Computed values

Ba2Sb2S5 [P21/c] / TASK / computed lowest direct bandgap 2.369 eV
Ru$_{2}$CoAl$_{4}$ [R$\bar{3}$m] / r2SCAN+SOC / near-Fermi-level density of states (DOS, window half-width ≈ 0.2 eV) 0.489 states/eV per atom
orthorhombic HfNbW2C4 [Pmm2] / rev-vdW-DF2 / E$_{form}$ -0.37 eV/atom
CdZn$_{3}$O$_{4}$ [R3m], (11$\bar{2}$0)-plane biaxial strain: -2.4% / r2SCAN (remark: doubtful: two programs disagree under PBEsol) / E(ε) − E(0) 8.362 meV per atom
Ti$_{2}$GaGe$_{3}$ [Amm2], +2.4% (001) biaxial strain, out-of-plane dimension fixed / r2SCAN / near-Fermi-level density of states (DOS, window half-width ≈ 0.2 eV) 0.334 states/eV per atom / E(ε) − E(0) 17.85 meV per atom / mean in-plane stress σ$_{∥}$ (positive = tensile) 7.005 GPa
Hf$_{3}$TiC$_{4}$ [Pmmm] / r2SCAN / ρ 10.99 g cm⁻³ / mean NN distance 2.265 angstrom / unit cell dimension a 3.231 angstrom / lattice constant b 4.573 angstrom / lattice parameter c 6.458 angstrom / average nearest-neighbor distance at the 6-coordinate Ti site 2.261 angstrom
K$_{3}$SbTe$_{3}$ [R3m] / r2SCAN (remark: doubtful) / static k value 8.7
BaCu2AsP [I4mm] / PBEsol / K$_{0}$ 70 GPa
CuTlTe$_{2}$ [I$\bar{4}$2d] / PET-MAD-S 1.6 (machine-learned potential) / lowest q = 0 optical phonon frequency ν$_{opt}$ (minus sign if imaginary) 44.46 cm⁻¹
Rb$_{2}$CdI$_{3}$Cl [Immm] / PBEsol (remark: doubtful) / m$_{h}$* (harmonic average over directions) 1.291 m0
MgMn$_{5}$SSe$_{5}$ [Cm] / r2SCAN (remark: not the ground state) / E$_{form}$ -1.00 eV/atom
Mn$_{2}$SiSe$_{4}$ [Cmmm] / HSE06 (remark: doubtful) / computed lowest direct bandgap 1.176 eV
BaMg$_{2}$As$_{2}$ [I4/mmm] / HSE06 / computed lowest direct bandgap 1.780 eV
BaLaCuSe$_{3}$ [Cmcm], cell parameters taken from BaYCuSe$_{3}$ / PBEsol / lowest q = 0 optical phonon frequency ν$_{opt}$ (minus sign if imaginary) 40.98 cm⁻¹
CsBa$_{2}$TaO$_{5}$ [Immm] / PBEsol / K$_{0}$ 89 GPa
ZrTaSi [I4/mmm] / HSE06 (remark: without LO-TO splitting) / top zone-centre optical mode 356 cm⁻¹